First-principles data

At the PBE+D3(BJ) level, Hf$_{2}$Se$_{10}$Ta$_{2}$Ti in No. 156 (+1.5% biaxial strain parallel to (0001)) shows a density of states within about 0.4 eV of the Fermi level of 0.362 states/eV per atom, an energy relative to the unstrained cell of 4.101 meV/atom and a mean in-plane stress, positive in tension of 2.001 GPa. According to PBE, AlAs$_{5}$In$_{4}$PTi in No. 8 has a largest spin moment on one atom of 0.759 μB.